{"compound": "PdKCsICl₃", "space_group": "Pm", "method": "GGA-PBEsol", "shear modulus (Hill average) [GPa]": 6.15, "Young's modulus (Hill average) [GPa]": 15.65, "highest zone-centre vibration of the computed cell [cm⁻¹]": 327.8, "energy of mixing from CsKPdCl4 and CsKPdI4 in the Pmmm structure [meV/atom]": 2.711, "Poisson's ratio (Hill average)": 0.273, "longitudinal speed of sound in a polycrystal [km/s]": 2.367}
{"compound": "RhHfLiSi", "space_group": "F4̄3m", "method": "GGA-PBEsol", "shear modulus (Hill average) [GPa]": 81.00, "Young's modulus (Hill average) [GPa]": 208.6, "elastic constant C11 [GPa]": 231.5, "elastic constant C12 [GPa]": 130.2, "elastic constant C44 [GPa]": 111.0}
{"compound": "Ba2CuNiGe6", "space_group": "Amm2", "method": "MACE-MPA-0 (machine-learned potential)", "shear modulus (Hill average) [GPa]": 29.91, "Young's modulus (Hill average) [GPa]": 76.81, "Poisson's ratio (Hill average)": 0.284, "longitudinal speed of sound in a polycrystal [km/s]": 3.926, "transverse speed of sound in a polycrystal [km/s]": 2.156, "elastic Debye temperature [K]": 257.4}
{"compound": "Ni₅Ge", "space_group": "Cmmm", "method": "MACE-MPA-0 (machine-learned potential)", "shear modulus (Hill average) [GPa]": 74.09, "Young's modulus (Hill average) [GPa]": 196.8, "Poisson's ratio (Hill average)": 0.328, "longitudinal speed of sound in a polycrystal [km/s]": 5.667, "transverse speed of sound in a polycrystal [km/s]": 2.865, "elastic Debye temperature [K]": 427.1}
{"compound": "ZrSHCl", "space_group": "R3m", "method": "PET-OMat-S+D3(BJ) (machine-learned potential)", "shear modulus (Hill average) [GPa]": 27.52, "Young's modulus (Hill average) [GPa]": 70.01, "elastic constant C11 [GPa]": 179.5, "elastic constant C12 [GPa]": 57.94, "elastic constant C13 [GPa]": 8.40, "elastic constant C33 [GPa]": 52.73}
{"compound": "AgYSrSe₃", "space_group": "Cmcm", "method": "PET-OMAD-S (machine-learned potential)", "shear modulus (Hill average) [GPa]": 13.65, "Young's modulus (Hill average) [GPa]": 37.36, "Poisson's ratio (Hill average)": 0.368, "longitudinal speed of sound in a polycrystal [km/s]": 3.340, "transverse speed of sound in a polycrystal [km/s]": 1.526, "elastic Debye temperature [K]": 176.0}
{"compound": "Ti₂La₂O₇", "space_group": "C2/m", "method": "MACE-MPA-0+D3(BJ) (machine-learned potential)", "shear modulus (Hill average) [GPa]": 21.26, "Young's modulus (Hill average) [GPa]": 59.26, "Poisson's ratio (Hill average)": 0.394, "longitudinal speed of sound in a polycrystal [km/s]": 5.236, "transverse speed of sound in a polycrystal [km/s]": 2.193, "elastic Debye temperature [K]": 289.6}
{"compound": "RbBiSeTe", "space_group": "R3m", "method": "GGA-PBEsol", "shear modulus (Hill average) [GPa]": 16.96, "Young's modulus (Hill average) [GPa]": 42.97, "elastic constant C11 [GPa]": 56.12, "elastic constant C12 [GPa]": 16.01, "elastic constant C13 [GPa]": 20.80}